Calculated properties

compound  system  theory  net atomic charge of Al from Bader analysis, defect charge state +3 [e]
α-Bi2Se3  point defect Al(i)  r²SCAN+rVV10  2.26